{"formula": "SrIn4AgPd2", "sg": "Immm", "xc": "DFT-PBEsol", "remark": "without LO-TO splitting", "highest-frequency Γ mode without LO–TO splitting [cm-1]": 175}